chalcopyrite ZnSnSb$_2$(001) surface; r²SCAN+rVV10; specific surface energy: 0.74 J/m²